Calculated properties

Task: estimate the ωB97M-V//ωB97X-D3(BJ) result for the gas-phase dissociative electron attachment e⁻ + SiH3(OEt) → SiH2(OEt)⁻ + H (remark: not checked against measurements).
Answer: thermochemical threshold at 0 K 2.55 eV

Q: What does PBE0-D3(BJ)//ωB97X-D3(BJ) give for the gas-phase dissociative electron attachment e⁻ + GeMe3(NEtMe) → GeMe3⁻ + NEtMe (remark: not checked against measurements)?
A: The thermochemical threshold at 0 K is 1.94 eV.